Calculated properties

Within PBEsol, Co3Cu4Pt [P3m1, trigonal] (+2.4% biaxial strain in the (0001) plane, other dimensions held) is found to have a mean distance to the nearest neighbour of 2.509 Å, a shortest distance from Co to its first shell of neighbours of 2.393 Å and a longest distance from Co to its first shell of neighbours of 2.615 Å. copper gallium telluride [C2/m, monoclinic] (on the lattice of CuInTe2) was studied in PBE, where its mean distance to the nearest neighbour equals 2.828 Å and its mean distance from the Ga site to its 6 nearest neighbours equals 3.023 Å. Within PBE, Co2NiSn2S2 [C2/m, monoclinic] (-2.25% biaxial strain in the (001) plane, other dimensions held) is found to have a mean distance to the nearest neighbour of 2.303 Å, a shortest distance from Co to its first shell of neighbours of 2.165 Å and a longest distance from Co to its first shell of neighbours of 2.165 Å. SnSi4Ge5 [R3m] (-2.25% biaxial strain in the (0001) plane, other dimensions held) was studied in PBEsol, where its mean distance to the nearest neighbour equals 2.390 Å, its shortest distance from Sn to its first shell of neighbours equals 2.518 Å and its longest distance from Sn to its first shell of neighbours equals 2.606 Å. Within PBEsol, TiWRu2 [P4/mmm, tetragonal] (+3% biaxial strain in the (001) plane, other dimensions held) is found to have a mean distance to the nearest neighbour of 2.676 Å, a shortest distance from W to its first shell of neighbours of 2.766 Å and a longest distance from W to its first shell of neighbours of 3.274 Å. A sheet of CuPbO2 was studied in PBE, where its mean distance to the nearest neighbour equals 2.062 Å, its height between the outermost atoms equals 1.623 Å, its lattice constant a equals 3.887 Å and its mean distance from the Cu site to its 4 nearest neighbours equals 1.973 Å. Within PBEsol, Fe7W [Im-3m, cubic] (+2.25% shear strain between [110] and [001]) is found to have a mean distance to the nearest neighbour of 2.444 Å, a shortest distance from W to its first shell of neighbours of 2.444 Å and a longest distance from W to its first shell of neighbours of 2.496 Å. GaB3N2P2 [P-6m2, hexagonal] (on the lattice of AlB3N2P2) was studied in rev-vdW-DF2, where its mean distance to the nearest neighbour equals 1.770 Å and its mean distance from the Ga site to its 3 nearest neighbours equals 1.769 Å. Y2GeSiO7 [Cm, monoclinic] (+2% biaxial strain in the (001) plane, other dimensions held) was studied in PBEsol, where its mean distance to the nearest neighbour equals 1.800 Å, its shortest distance from O to its first shell of neighbours equals 1.651 Å and its longest distance from O to its first shell of neighbours equals 1.766 Å. Ga5P2As2Sb [R3m, rhombohedral] (+3% biaxial strain in the (0001) plane, other dimensions held) was studied in PBE, where its mean distance to the nearest neighbour equals 2.479 Å, its shortest distance from As to its first shell of neighbours equals 2.508 Å and its longest distance from As to its first shell of neighbours equals 2.547 Å. Hf3ZrO8 [Pmm2, orthorhombic] (on the lattice of Hf3TiO8) was studied in PBE, where its mean distance to the nearest neighbour equals 2.053 Å and its mean distance from the Zr site to its 4 nearest neighbours equals 2.064 Å. CdZnCl4 [C2/m, monoclinic] (+4.5% shear strain between [010] and [001]) was studied in PBE+D3(BJ), where its mean distance to the nearest neighbour equals 2.491 Å, its shortest distance from Cd to its first shell of neighbours equals 2.590 Å and its longest distance from Cd to its first shell of neighbours equals 2.665 Å. Within PBEsol, HfTi3O8 [Amm2] (on the lattice of HfZr3O8) is found to have a mean distance to the nearest neighbour of 1.949 Å and a mean distance from the Ti site to its 4 nearest neighbours of 1.953 Å. Within PBEsol, La2ScAlO6 [I4/m, tetragonal] (on the lattice of Lu2ScAlO6) is found to have a mean distance to the nearest neighbour of 1.968 Å and a mean distance from the La site to its 4 nearest neighbours of 2.413 Å. A 2D form of tin selenide (on the lattice of GeSe) was studied in PBEsol, where its mean distance to the nearest neighbour equals 2.723 Å, its height between the outermost atoms equals 3.399 Å and its mean distance from the Sn site to its 3 nearest neighbours equals 2.847 Å. Si6C5Ge [Cm, monoclinic] (+2.4% biaxial strain in the (001) plane, other dimensions held) was studied in PBE, where its mean distance to the nearest neighbour equals 1.967 Å, its shortest distance from Ge to its first shell of neighbours equals 2.259 Å and its longest distance from Ge to its first shell of neighbours equals 2.297 Å. Within PBE, RuV3O8 [Cmmm] (-1.5% uniaxial strain along [001], other dimensions held) (remark: doubtful) is found to have a mean distance to the nearest neighbour of 1.914 Å, a shortest distance from O to its first shell of neighbours of 1.902 Å and a longest distance from O to its first shell of neighbours of 1.998 Å. Within r2SCAN, GeSi5N8 [I-4] (+4.5% biaxial strain in the (100) plane, other dimensions held) is found to have a mean distance to the nearest neighbour of 1.792 Å, a shortest distance from N to its first shell of neighbours of 1.771 Å and a longest distance from N to its first shell of neighbours of 1.894 Å. AlMoCo6 [P-6m2, hexagonal] (+1.6% biaxial strain in the (11-20) plane, other dimensions held) was studied in PBE, where its mean distance to the nearest neighbour equals 2.514 Å, its shortest distance from Mo to its first shell of neighbours equals 2.540 Å and its longest distance from Mo to its first shell of neighbours equals 2.582 Å. Hg4CdTe5 [Imm2, orthorhombic] (on the lattice of Hg4ZnTe5) was studied in LDA, where its mean distance to the nearest neighbour equals 2.751 Å and its mean distance from the Cd site to its 4 nearest neighbours equals 2.745 Å. Within PBEsol, K3NaTe2O6 [P-3] (-3.6% biaxial strain in the (0001) plane, other dimensions held) is found to have a mean distance to the nearest neighbour of 2.108 Å, a shortest distance from Te to its first shell of neighbours of 1.866 Å and a longest distance from Te to its first shell of neighbours of 1.866 Å. A sheet of Mn2AsPS6 (+1.5% biaxial strain in its plane) was studied in r2SCAN, where its mean distance to the nearest neighbour equals 2.257 Å, its height between the outermost atoms equals 3.033 Å, its shortest distance from Mn to its first shell of neighbours equals 2.419 Å and its longest distance from Mn to its first shell of neighbours equals 2.626 Å. gold dioxide [Cmcm, orthorhombic] (on the lattice of CuO2) was studied in PBE+D3(BJ), where its mean distance to the nearest neighbour equals 1.938 Å and its mean distance from the Au site to its 6 nearest neighbours equals 2.070 Å. NbCrCN [P3m1] (on the lattice of NbMoCN) was studied in PBE (remark: doubtful), where its mean distance to the nearest neighbour equals 2.166 Å and its mean distance from the Cr site to its 6 nearest neighbours equals 2.154 Å. Li4CoF7 [F-43m] (+1.5% biaxial strain in the (001) plane) was studied in PBE (remark: doubtful: the cells may differ in a second way, such as a distortion that only some of them made, so their differences needn't come from the stated change), where its mean distance to the nearest neighbour equals 1.848 Å, its shortest distance from Li to its first shell of neighbours equals 1.789 Å, its longest distance from Li to its first shell of neighbours equals 1.949 Å and its strain normal to the (001) plane equals -2.276 %. Nb2CN [P3m1, trigonal] (+3.6% uniaxial strain along [1-100], other dimensions held) was studied in PBEsol, where its mean distance to the nearest neighbour equals 2.039 Å, its shortest distance from N to its first shell of neighbours equals 2.036 Å and its longest distance from N to its first shell of neighbours equals 2.110 Å. Within r2SCAN, calcite-type SrCO3 [R-3c] (+3% uniaxial strain along [1-100], other dimensions held) is found to have a mean distance to the nearest neighbour of 1.544 Å, a shortest distance from C to its first shell of neighbours of 1.295 Å and a longest distance from C to its first shell of neighbours of 1.295 Å. Within PBE+D3(BJ), VWS3Se [P3m1] (on the lattice of TaWS3Se) is found to have a mean distance to the nearest neighbour of 2.415 Å and a mean distance from the V site to its 6 nearest neighbours of 2.425 Å. Ga2AlN3 [Cm, monoclinic] (+3% uniaxial strain along [100], other dimensions held) was studied in PBEsol, where its mean distance to the nearest neighbour equals 1.933 Å, its shortest distance from Ga to its first shell of neighbours equals 1.945 Å and its longest distance from Ga to its first shell of neighbours equals 1.999 Å. SbB3N4 [Imm2, orthorhombic] (on the lattice of AlB3N4) was studied in PBE+D3(BJ), where its mean distance to the nearest neighbour equals 1.487 Å and its mean distance from the Sb site to its 3 nearest neighbours equals 1.820 Å. Within PBEsol, 14H-SiC [P3m1] (+1.6% uniaxial strain along [11-20], other dimensions held) is found to have a mean distance to the nearest neighbour of 1.892 Å, a shortest distance from Si to its first shell of neighbours of 1.891 Å and a longest distance from Si to its first shell of neighbours of 1.903 Å. Within r2SCAN, cubic thorium dioxide (+5.4% shear strain between [001] and [110]) is found to have a mean distance to the nearest neighbour of 2.376 Å, a shortest distance from O to its first shell of neighbours of 2.376 Å and a longest distance from O to its first shell of neighbours of 2.478 Å.